DFT results

## a-SiO2 (4.1 OH/nm²), reaction O-H* + MoCl5 → O-MoCl4* + HCl at a full inhibitor layer of (tert-butyl)(dimethylamino)dimethylsilane (bound by SiMe2(tBu)(NMe2) + H* → SiC6H15* + C2H7N; 2.1 per nm²), less one molecule per cell,, 1.45 nm² slab cell, gas phase at 10 Pa
transition-state theory on r2SCAN+rVV10 results
remark: not checked against measurements; one patch of a glass that a learned potential made; the slab has a lower form; with estimated vibrations
log10 of the site-normalised net rate (s⁻¹) at 250 °C, parallel reactions not considered: -1.7
log10 of the site-normalised net rate (s⁻¹) at 400 °C, parallel reactions not considered: -1.5
log10 of the site-normalised net rate (s⁻¹) at 550 °C, parallel reactions not considered: -1.3